DFT results

According to HSEsol, a two-dimensional crystal of Ti2WSSe5 (remark: doubtful: it includes the strain energy of another functional's geometry) has an E_mix (reference: Ti3SSe5 and W3SSe5 sheets of the same type) of 47.82 meV atom⁻¹.